Computed values

Formula & Space group & Theory & ω$_p$ [eV] & Root-mean-square Fermi velocity [×10⁵ m/s] & Product of resistivity and mean free path [×10⁻¹⁶ Ω m²] & Plasma frequency along the direction where it is lowest [eV] & Largest principal plasma frequency [eV] & ρ × λ (best axis) [×10⁻¹⁶ Ω m²] \\
\hline
Ca$_4$SrBa & P2/m & r2SCAN & 1.26 & 1.92 & 67.7 & 1.12 & 1.40 & 58.0 \\
MoW$_4$Ta$_2$ & R-3m & r2SCAN & 6.04 & 7.85 & 11.3 & 5.35 & 6.36 & 10.6 \\
Al$_3$CuSc$_2$ & P6$_3$/mmc & r2SCAN & 3.55 & 3.58 & 14.9 & 3.42 & 3.80 & 12.9 \\
Pt$_2$V$_3$Ta$_3$ & Pmm2 & r2SCAN & 2.59 & 2.48 & 20.3 & 2.22 & 2.81 & 17.6 \\